## HfCp2Cl2 adsorbed on bare W(110), intact molecule, surface coverage 0.88 nm^-2
r²SCAN+rVV10 results
remark: at best metastable, as a reacted form is lower in r2SCAN+rVV10
shortest bond from adsorbate Hf to surface W: 3.28 Å
shortest bond from adsorbate Cl to surface W: 2.51 Å
largest change in Hf-Cl bond length on adsorption: 0.282 Å
largest change in Hf-C bond length on adsorption: 0.047 Å
largest change in C-H bond length on adsorption: 0.019 Å